Computed values

Calculations on Pm-3m LaSn3(110) on F-43m CdTe(110) with r2SCAN+rVV10 with HSE06 band edges (remark: this method failed a lab check: a barrier's change between two metals on one substrate) yield a Schottky barrier Φn of 0.04 eV and a Schottky barrier Φp of 1.25 eV.

With r2SCAN+rVV10 with HSE06 band edges, we obtain for a ferroelectric orthorhombic HfO2(110)/cubic CuI(110) heterostructure a valence band offset Ev(film) − Ev(substrate) of -2.99 eV and a conduction band offset Ec(film) − Ec(substrate) of 0.49 eV.